DFT results

compound & symmetry & system & functional & remark & result \\
\hline
SiO₂ layer on the (1-100) surface of GaN & - & O atom (bonded to 1 Si at 1.60 Å and 1 Ga at 1.84 Å with an angle of 124°; 3.5 Å from the defect's centre; 0.7 Å into the amorphous SiO2 from the interface) at an N vacancy with added 2 H (charge 0; spin moment 1 μB; 0.3 Å into the amorphous SiO2 from the interface) in a stack & r2SCAN ΔSCF on HSE06 geometries & atoms' shifts narrowly missed their lab check; one small model of the interface; the mean of any spin-split line; atoms move off their sites; a lower structure may be missing & O 1s core-level shift with respect to the mean binding energy in the interior of a-SiO₂ without the defect -1.31 eV \\
Ge4SeS3 & P-1 & interstitial Mo, an ordered alloy & DFT-HSE06 & - & d_min(Mo–S), q = +4 2.42 Å; d_min(Mo–S), q = +3 2.42 Å; d_min(Mo–Ge), q = +2 2.44 Å; d_min(Mo–Ge), q = 0 2.38 Å; d_min(Mo–Ge), q = -2 2.46 Å; d_min(Mo–S), q = -4 2.40 Å \\
amorphous Al₂O₃ capped with amorphous HfO₂ & - & O vacancy (charge 0; 5.1 Å into the amorphous HfO2 from the interface; nearest its centre are Hf at 2.2 Å, Hf at 2.2 Å and Hf at 2.3 Å) in a stack & PBEsol on HSE06 geometries & atoms' shifts narrowly missed their lab check; one small model of the interface & defect-induced initial-state ΔEB(O 1s) for one atom at a distance of 3.8 Å from the defect center -0.02 eV; defect-induced initial-state ΔEB(Hf 4f) for one atom at a distance of 3.8 Å from the defect center 0.02 eV \\
amorphous Ga₂O₃ (a-Ga₂O₃) & - & O atom (bonded to 3 Ga; 2.48 Å from the defect) at an O vacancy (charge +2; the missing O was bonded to 3 Ga; nearest metals Ga at 1.9 Å, Ga at 2.4 Å, Ga at 2.7 Å, Ga at 3.0 Å and Ga at 3.2 Å) & LAK on r2SCAN geometries & such values missed their lab check; a learned potential made the glass & nuclear quadrupole coupling constant C_Q of ¹⁷O 6.62 MHz \\
Sn-doped BP (F-43m, 6.25% of B sites substituted, 2.7×10²¹ cm⁻³) & - & periodic dopants in charge state q = 0, undoped lattice parameters from r2SCAN, w/o SOC & HSE06 on r2SCAN geometries & not checked against measurements & n/ND 1; theoretical band gap of the pristine host 1.962 eV \\
Ta atom inserted into amorphous Ru₇₂B₂₈ & - & largest interstitial voids as initial sites, relaxed, arithmetic mean over sites & DFT-r2SCAN & this method missed its lab check; a learned potential made the glass; other atoms move most in some hops; some hops end in hardly any well; single hops understate the barrier to diffusion & lowest barrier for a single hop 2.20 eV \\
amorphous indium-gallium oxide (1:5 In:Ga) & - & O atom (bonded to 4 Ga; 2.75 Å from the defect) at an O vacancy holding one H (charge +1; as H on metal; the missing O was bonded to 1 In and 2 Ga; nearest metals Ga at 1.6 Å, In at 2.3 Å, Ga at 2.7 Å, Ga at 2.9 Å and Ga at 3.2 Å) & DFT-r2SCAN & such values missed their lab check; a learned potential made the glass; includes a lasting rearrangement of the glass & nuclear quadrupole coupling constant C_Q of ¹⁷O -3.23 MHz; quadrupolar asymmetry 0.80 \\
InAlP2 & P-4m2 & S on P's site, in the growth that favours it most, with chemical potentials relative to the elements of -1.44 eV for S and -0.55 eV for P & r2SCAN with HSE06 band edges & not checked against measurements & formation energy (charge +1, Fermi level at VBM) -0.72 eV; formation energy (charge -1, Fermi level at VBM) 3.59 eV; energy of defect formation with the Fermi level at the gap centre 0.41 eV \\